First-principles data

When an O atom (neighbours In at 2.08 Å (which has 5 O), In at 2.10 Å (5 O), In at 2.16 Å (5 O)) in amorphous 3:1:2 indium-gallium-zinc oxide (no defects, quench #1) is calculated with r²SCAN ΔSCF (remark: not checked against measurements; a learned potential made the glass), the ΔE_B(O 1s) with respect to the pristine-film O average is -0.25 eV.

When an O atom (in Cl3H2Hf2O3; bonded to H and Hf; accepting an H bond from O) of the adsorbed product of the step Hf-O-H* + HfCl4 → Hf-O-HfCl3* + HCl (earlier: HfCl4 binds at O-H and loses Cl as HCl, then H2O replaces the grafted group's Cl with OH, releasing HCl (three times)) on α-cristobalite SiO₂(101) surface with 4.9 single silanol groups per nm² (adsorbate coverage of 0.61 per nm²) is calculated with HSE06 ΔSCF on r²SCAN+rVV10 geometries (remark: not checked against measurements; the product may have lower forms), the O 1s core-level shift with respect to O bound to 2 H atoms in gaseous H₂O is -1.74 eV.

When an O atom (in C2CoNO3; bonded to N) of reacted Co(CO)3(NO) (split into C2CoNO3 (on Al and Ru) and CO (on Ru)) on clean RuAl(110) (adsorbate coverage of 1.00 per nm²) is calculated with PBEsol ΔSCF on r²SCAN+rVV10 geometries (remark: not checked against measurements; other products may be lower), the BE(O 1s) + Φ(adsorbate-free surface) − BE(O 1s, O bonded to N in Co(CO)₃(NO) gas) is -4.41 eV.

When an O atom (neighbours Ga at 1.96 Å (which has 4 O), In at 2.19 Å (5 O), In at 2.21 Å (5 O), In at 2.25 Å (5 O); 2.71 Å from the defect) at an O vacancy (charge +2; the missing O was bonded to 2 In, 1 Ga and 1 Zn; nearest metals Ga at 2.1 Å, In at 2.2 Å, In at 2.7 Å, Zn at 2.9 Å and Ga at 3.1 Å) in reduced-density amorphous InGaZnO₄ (ρ = 4.75 g cm⁻³) is calculated with LAK ΔSCF on r²SCAN geometries (remark: not checked against measurements; a learned potential made the glass; includes a lasting rearrangement of the glass; without the cell's charged background, about 0.2 eV higher per unit of positive charge), the ΔE_B(O 1s) with respect to the pristine-film O average is 1.17 eV.

We ran HSE06 ΔSCF on an O atom (bonded to 2 Al at 1.72 to 1.93 Å and 1 In at 2.11 Å; 2.4 Å from the defect's centre; 0.9 Å into the amorphous Al2O3 from the interface) at an O vacancy (charge +2; 0.1 Å into the amorphous In3GaZn2O8 from the interface) in a stack of amorphous Al₂O₃ film on amorphous In₃GaZn₂O₈ (remark: atoms' shifts narrowly missed their lab check; one small model of the interface; includes a wider rearrangement of the stack; atoms move off their sites) and found that its ΔE_B(O 1s) relative to the same atom in the defect-free system is 0.84 eV.

When an O atom (neighbours In at 2.11 Å (which has 6 O), In at 2.13 Å (4 O), In at 2.18 Å (6 O), In at 2.26 Å (5 O); 2.7 Å from the defect) at an O vacancy holding two H (charge 0; as two H on metals; the missing O was bonded to 4 In; nearest metals In at 2.1 Å, In at 2.2 Å, In at 2.3 Å, In at 2.3 Å and In at 3.4 Å) in amorphous 10:1:1 indium-gallium-zinc oxide is calculated with r²SCAN ΔSCF (remark: not checked against measurements; a learned potential made the glass), the ΔE_B(O 1s) with respect to the pristine-film O average is 0.11 eV.

We ran HSE06 ΔSCF on an O atom (bonded to 1 Ga at 1.92 Å, 1 In at 2.17 Å and 2 Zn at 2.21 to 2.29 Å; 6.4 Å into the amorphous InGaZn4O7 from the interface) in a stack of amorphous Al2O3 on amorphous InGaZn4O7 (remark: atoms' shifts narrowly missed their lab check; one small model of the interface) and found that its O 1s core-level shift with respect to the mean binding energy in the a-InGaZn₄O₇ interior is 0.35 eV.

When an O atom (neighbours Ga at 1.86 Å (which has 4 O), Zn at 2.10 Å (4 O), Zn at 2.19 Å (4 O), In at 2.19 Å (5 O); 2.37 Å from the defect) at an O vacancy (charge 0; the missing O was bonded to 2 In, 1 Ga and 1 Zn; nearest metals In at 1.9 Å, In at 2.2 Å, Ga at 2.4 Å, Zn at 3.0 Å and Zn at 3.4 Å) in amorphous 2:1:3 indium-gallium-zinc oxide is calculated with r²SCAN ΔSCF (remark: not checked against measurements; a learned potential made the glass; includes a lasting rearrangement of the glass), the ΔE_B(O 1s) with respect to the pristine-film O average is 0.29 eV.

When a defect pair of boron incorporated on the silicon sublattice and phosphorus incorporated on the silicon sublattice in sinoite (Si₂N₂O) (charge 0, atom: O with 1 P at 1.48 Å, 1.5 Å from the defect) is calculated with r²SCAN ΔSCF (remark: such values missed their lab check), the O 1s core-level shift relative to the perfect crystal is -1.54 eV, the initial-state O 1s binding-energy shift with respect to the pristine crystal is -1.27 eV and the final-state relaxation contribution to the O 1s BE shift from the perfect-lattice value is -0.27 eV.

We ran LAK ΔSCF on r²SCAN geometries on an O atom (neighbours Zn at 1.99 Å (which has 4 O), In at 2.13 Å (5 O), In at 2.15 Å (5 O), In at 2.19 Å (5 O); 2.43 Å from the defect) at an O vacancy holding one H (charge +1; as H on metal; the missing O was bonded to 3 In and 1 Zn; nearest metals In at 2.0 Å, In at 2.4 Å, In at 2.5 Å, Zn at 2.9 Å and In at 3.4 Å) in amorphous 5:1:3 indium-gallium-zinc oxide (remark: not checked against measurements; a learned potential made the glass; the structure isn't a minimum in HSE06; without the cell's charged background, about 0.2 eV higher per unit of positive charge) and found that its ΔE_B(O 1s) with respect to the pristine-film O average is 0.17 eV.

We ran PBEsol ΔSCF on r²SCAN+rVV10 geometries on an O atom (bonded to H and C, and to W of the surface) of intact adsorbed EtOH on bare W(110) surface (adsorbate coverage of 0.88 per nm²) (remark: not checked against measurements) and found that its core-level O 1s binding-energy shift (relative to O bonded to H and C in gaseous EtOH, after adding the adsorbate-free surface's work function) is -0.33 eV.

When an O atom (bonded to 1 Si at 1.66 Å and 2 Mo at 2.11 to 2.29 Å; 1.7 Å into the amorphous SiO2 from the electrode's outer plane) in a stack of amorphous SiO2 between Mo(110) electrodes with 1.8 more O per nm² is calculated with PBEsol ΔSCF on r²SCAN geometries (remark: atoms' shifts narrowly missed their lab check; one small model of the interface; the stack has a lower, rebuilt form; the shift's zero is unsure by a few tenths of an eV), the O 1s core-electron binding energy shift (ΔCEBE), zeroed at the mean for amorphous SiO₂ lying 3 to 5.5 Å from the metal is -1.72 eV, the O 1s core-level shift in the initial-state approximation with respect to the mean line in the amorphous SiO₂ between 3 and 5.5 Å from the metal is 0.08 eV and the core-hole screening contribution to the O 1s shift with respect to the average line in the amorphous SiO₂ between 3 and 5.5 Å from the metal is -1.80 eV.